Calculated properties

a mean-field microkinetic model on optB88-vdW//rev-vdW-DF2 (worse than guessing on published processes) predicts that thermal ALD of Ru on Ru(0001) from RuCp2, then O2, then CH3OH (doses: 10 Pa for 2 s then 100 Pa for 10 s then 100 Pa for 10 s, with 5 s purges) (remark: this model missed its lab check; the model has no sink for the precursor's carbon, so any that stays limits growth; self-limited growth) has a net Ru growth per cycle (300 °C) of 1.8 atoms/nm² and a net Ru growth per cycle (400 °C) of 1.2 atoms/nm².